Crystal & Space group & Theory & Remark & Formation enthalpy [eV per atom] \\
\hline
monoclinic NaGeI₃ & P2₁/m, no. 11 & DFT-LDA & doubtful: it includes the strain energy of another functional's geometry & -0.95 \\
vacancy-ordered double perovskite Cs₂PtI₆ & - & BLYP & - & -1.17 \\
CuGaS2 & P3m1 & DFT (PBEsol) & - & -0.52 \\
tetragonal CoNiCu & I4mm, no. 107 & MACE-MPA-0 (machine-learned potential) & - & 0.06 \\